| Compound | Symmetry | Case | Functional | Remark | Result |
|---|---|---|---|---|---|
| underdense amorphous InGaZnO4 of density 5.24 g/cm³ | - | O atom (bonded to 1 In, 1 Ga and 1 Zn; 3.01 Å from the defect) at an O vacancy holding two H (charge 0; as two H on metals; the missing O was bonded to 2 Ga and 2 Zn; nearest metals Ga at 1.8 Å, Zn at 2.1 Å, Ga at 2.7 Å, Zn at 2.7 Å and Zn at 3.6 Å) | r2SCAN meta-GGA | such values missed their lab check; a learned potential made the glass; includes a lasting rearrangement of the glass; the sign means little, as η is near 1 | electric quadrupole coupling constant C_Q of the O-17 nucleus 4.06 MHz; η (EFG) 0.91 |
| rearranged form of amorphous SiO2 with F | - | one impact of a neutral 15 eV Ar atom, incident along the normal, aimed at a point 0.1 Å from the highest Si atom, on a line that passes 0.89 Å from F 0.8 Å above the top and 0.10 Å from Si 0.4 Å below the top, slab at 0 K, at the moment of the greatest force on the projectile | r2SCAN molecular dynamics | one trajectory, not a mean; a learned potential made the glass | net force on the projectile 15.1 eV/Å; distance between the projectile and the nearest F atom 1.80 Å; projectile depth d below the host's uppermost atom (d < 0 above it) -2.06 Å |
| pristine m-HfO2(001) | - | ordered monolayer of the phosphonic acid C18H39O3P (R-PO(OH)2 → RPO3H* + H*, R = octadecyl, H* on a surface anion) | r2SCAN+rVV10 on rev-vdW-DF2 geometries | this kind of calculation missed its lab check; at one density or more, protons moved, so the layer isn't quite the equation's product; at one density or more, includes a rearrangement of the surface | coverage Γ with the lowest energy per adsorbed molecule (2.53 or 3.79) 2.53 molecules/nm² |
| SiMe3(OMe) adsorbed on Ru(0001), with a full layer of H in fcc hollows | - | molecular adsorption, coverage 0.99 nm⁻² | r2SCAN+rVV10 | - | d_min(H_ads···Ru_surf), nonbonded 3.00 Å |
| hydroxylated In2O3 (bixbyite) (111), 3.4 bridging OH/nm^2 | - | reaction O-H* + InCp → O-In* + CpH (first ligand exchange), A = 1.78 nm² per surface cell | transition-state theory on HSE06-D3(BJ)//r2SCAN+rVV10 | r2SCAN+rVV10 missed its lab check on barriers; a higher saddle may lie on the way; a lower path may exist; its electronic state is in doubt | log10 of the rate coefficient in s⁻¹ for crossing the barrier out of the adsorbed state at 100 °C -1.6; log10 of the rate coefficient in s⁻¹ for crossing the barrier out of the adsorbed state at 200 °C 1.5; log10 of the rate coefficient in s⁻¹ for crossing the barrier out of the adsorbed state at 300 °C 3.6; log10 of the rate coefficient in s⁻¹ for crossing the barrier out of the adsorbed state at 400 °C 5.0 |
| the gas-phase ion-pair formation e⁻ + Rh(hfac)(CO)2 → Rh(CO)2⁺ + hfac⁻ + e⁻ | - | hfac: hexafluoroacetylacetonato | PBE0-D3(BJ)//ωB97X-D3(BJ) | not checked against measurements; a ground state's spin is unsure | thermodynamic threshold (T = 0 K) 8.20 eV |
| surface-bound AlCl on the (211) facet of rhodium | - | in-plane cell area 1.07 nm² | rev-vdW-DF2 | not checked against measurements; at best metastable in rev-vdW-DF2 | mean energy of adsorption per adsorbed species at 5.6 nm⁻² (more negative = stronger binding, zero = unbound) -3.87 eV; mean energy of adsorption per adsorbed species at 14.1 nm⁻² (more negative = stronger binding, zero = unbound) -3.00 eV |
| silicon | Fd-3m, cubic | Al interstitial at the 30° Shockley partial dislocation, Burgers vector 1/6⟨112⟩, line along ⟨110⟩, glide plane (111), core structure: glide set, with its core atoms paired along the line, one defect per 15.4 Å of line | HSE06 on r2SCAN geometries | the same calculation in r2SCAN missed its lab check | binding energy to the dislocation (positive = attractive) at a Fermi level 0.16 eV above the VBM 1.26 eV; binding energy to the dislocation (positive = attractive) at a Fermi level 1.11 eV above the VBM 1.51 eV |